DFT results

rev-vdW-DF2 run on Br2FY (Immm, orthorhombic), ultrathin sheet, 4-layer stack finished: E_vac − E_VBM = 7.6 eV
HISS run on (11-20)-oriented Br3LiSn surface (R3c, rhombohedral), slab thickness = 3.6 Å finished: E_vac − E_VBM = 7.3 eV
DFT (PBEsol) run on HgZnSe2, (100) film, about 11 Å thick ({10-10} on the underlying hexagonal axes), with S for the outermost Se finished: E_vac − E_VBM = 5.7 eV
DFT (PBEsol) run on (100)-oriented CNaNpO5 surface (Pmn2_1, orthorhombic), slab thickness = 4.9 Å finished: E_vac − E_VBM = 3.4 eV
hybrid DFT (HSE06) run on (110)-oriented K2Li2SnTe4 surface (Fmm2, orthorhombic), slab thickness = 8.6 Å finished: E_vac − E_VBM = 6.1 eV
OFR2 run on dilanthanum triselenide (La2Se3) (P2_1/m, monoclinic), (110) surface, slab thickness = 11.3 Å finished: E_vac − E_VBM = 5.5 eV
DFT (r2SCAN) run on (010)-oriented ordered CdS0.6Se0.4 surface (Cm, monoclinic), slab thickness = 6.3 Å finished: E_vac − E_VBM = 6.0 eV
DFT (PBEsol) run on (110)-oriented AgLa3O6 surface (P2/m, monoclinic), slab thickness = 9.5 Å finished: E_vac − E_VBM = 5.4 eV